formula	system	theory	remark	surface stress f along the 6.73 Å cell axis (f > 0 for tension) [N/m]	transverse surface stress (90° to the 6.73 Å cell axis, tensile > 0) [N/m]	magnitude of the surface stress f_xy (x along the 6.73 Å cell edge) [N/m]
m-Hf0.5Zr0.5O2 (-111) slab in vacuum (P21/c, 5 cation layers)	Hf and Zr ordered in alternating planes, 1 × (O → 2 F) per face per 44 Å² surface cell	r2SCAN+rVV10	not checked against measurements	2.98	3.33	0.41